DFT results

- C2H6 adsorbed on Si(110), with one H on each top Si atom, coverage 0.80 per nm², intact: ωB97M-V//r2SCAN+rVV10 (remark: not checked against measurements) E$_{slab}$+ads − E$_{slab}$ − E$_{ads}$,free -0.21 eV
- Al(C$_{2}$H$_{5}$)$_{2}$I adsorbed on Al-terminated γ-TiAl(110): optB88-vdW//rev-vdW-DF2 (remark: the same calculation in rev-vdW-DF2 missed its lab check; some starts fell apart, so it may be short-lived) chemisorption or physisorption energy (negative if bound) -1.48 eV, formation energy (reference phases: Al(s), CH$_{4}$(g), HI(g), H$_{2}$(g)) 0.14 eV
- TiCl$_{4}$ on C-type (bixbyite) Y$_{2}$O$_{3}$(111) after fluorination to 9.3 F per square nanometre, coverage 0.52 per nm², intact: r2SCAN+rVV10 (remark: not checked against measurements; one of several forms of this termination) E$_{slab}$+ads − E$_{slab}$ − E$_{ads}$,free -2.49 eV
- tricarbonyl(2,3-dimethylbutadiene)ruthenium adsorbed on hydroxylated monoclinic ZrO2(-111), with 4.5 bridging OH per nm², coverage 0.75 per nm², intact: rev-vdW-DF2//r2SCAN+rVV10 (remark: not checked against measurements) E$_{slab}$+ads − E$_{slab}$ − E$_{ads}$,free -0.74 eV
- Zr(NEtMe)4 adsorbed on α-cristobalite SiO2(101) with 4.9 single silanols per nm², coverage 0.61 per nm², intact: r2SCAN+rVV10 (remark: this method missed its lab check; at best metastable, as a reacted form is lower in r2SCAN+rVV10) E$_{slab}$+ads − E$_{slab}$ − E$_{ads}$,free -1.15 eV
- adsorbed RuO$_{4}$ on clean anatase-TiO$_{2}$(101), coverage 0.86 per nm², intact: HSE06-D3//r2SCAN+rVV10 (remark: not checked against measurements) E$_{slab}$+ads − E$_{slab}$ − E$_{ads}$,free -0.81 eV
- C$_{2}$H$_{6}$ adsorbate on a hydroxylated α-Al$_{2}$O$_{3}$(0001) surface with a bridging OH coverage of 15.3 per nm², coverage 0.73 per nm², intact: RPBE-D3//r2SCAN+rVV10 (remark: not checked against measurements) E$_{slab}$+ads − E$_{slab}$ − E$_{ads}$,free -0.32 eV
- SF$_{6}$ on chlorinated monoclinic HfO$_{2}$(-111) with 2.3 singly coordinated (terminal) and 6.9 bridging Cl per nm², coverage 0.76 per nm², intact: RPBE-D3//r2SCAN+rVV10 (remark: not checked against measurements) E$_{slab}$+ads − E$_{slab}$ − E$_{ads}$,free -0.20 eV